Simulation summary

According to LDA, YSn2 (Cmcm) (+1.2% biaxial strain in the (001) plane) has a volume per atom of 25.2 Å^3/atom.

According to PBEsol, CsCuSe (P63/mmc) (remark: doubtful) has an elastic modulus C11 of 86.68 GPa, an isotropic Poisson ratio (VRH) of 0.257, an aggregate compressional wave velocity VP of 3.511 km/s, a transverse sound velocity vt of the polycrystalline aggregate of 2.007 km/s and a Debye temperature (elastic) of 220.1 K.

According to r2SCAN, double perovskite Ba2YSbO6 has a calculated VBM–CBM gap of 4.68 eV.

At the r2SCAN level, Pb2TiSnO6 (P4/mmm) shows a unit-cell parameter a of 4.021 Å, a cell length c of 7.995 Å, a D_calc of 8.696 g/cc and a mean nearest-neighbor separation of 2.140 Å.

According to RPA@r2SCAN, Sr2FeNbO6 (Fm-3m) has a formation energy from the elements of -2.85 eV per atom.

According to r2SCAN, Ca2Co3As4 (P4mm) has a DOS within ~0.2 eV of EF of 0.454 states/eV per atom, a DOS spin polarization near EF of 5.98 % and a maximum local spin moment of 0.738 μB.

According to MACE-MPA-0 (machine-learned potential), PuIr3B2 (P6/mmm) has a GH of 138.0 GPa, an E_VRH of 355.0 GPa, an elastic modulus C11 of 435.0 GPa, an elastic modulus C12 of 157.0 GPa, an elastic modulus C13 of 211.8 GPa and an elastic modulus C33 of 473.1 GPa.

At the HSE06 level, TiCr2AlC2 (P63/mmc) (at 5 GPa) shows a DOS within ~0.4 eV of EF of 0.278 states/eV per atom, a DOS spin polarization near EF of 26.37 % and a maximum local spin moment of 2.091 μB.

At the MACE-MPA-0 (machine-learned potential) level, Ge2STe (R3m) (+0.75% biaxial strain in the (0001) plane) shows an E(ε) − E(0) of 0.475 meV atom⁻¹ and a ⟨σ∥⟩ (tension positive) of 0.409 GPa.

According to r2SCAN, Hf7Mo (P4/mmm) (on the lattice of Ta7Mo) has a mean nearest-neighbor separation of 2.814 Å and a mean radius of the first coordination shell around the hafnium site of 2.985 Å.

According to PBEsol, HfGe2 (P6/mmm) has a DOS within ~0.2 eV of EF of 0.537 states/eV per atom, an avg. Fermi velocity vF of 6.824 10⁵ m/s and an energy relative to the Cmcm phase of 542.1 meV atom⁻¹.

According to r2SCAN, Ni9Cd3CN2 (P-3m1) has a formation energy from the elements of -0.07 eV per atom.